PBEsol on HSE06 geometries gives C_B-C_B in c-BN (charge +1, spin 1/2, about Cs symmetry, nucleus: N with 1 C at 1.42 Å and 2 B at 1.53 Å, 2.09 Å from the atom with the most spin) a ¹⁴N isotropic hyperfine coupling constant of 65.6 MHz, a ¹⁴N anisotropic hyperfine constant b (A∥ = a + 2b) of 8.34 MHz and a N↑ − N↓ in the atom's Voronoi cell of 0.153 electrons.

PBEsol on HSE06 geometries predicts that Ge_Al-S_N in AlN (charge +1, spin 1/2, about Cs symmetry, nucleus: N with 3 Al at 1.88 to 1.92 Å and 1 Ge at 1.90 Å, 1.9 Å from the atom with the most spin, mean of 2 alike) (remark: this charge is never the stable one) has a ¹⁴N isotropic hyperfine coupling constant of 47.8 MHz, a ¹⁴N anisotropic hyperfine constant b (A∥ = a + 2b) of 5.70 MHz, a quadrupolar coupling constant C_Q for nitrogen-14 of 1.65 MHz and a N↑ − N↓ in the atom's Voronoi cell of 0.122 electrons.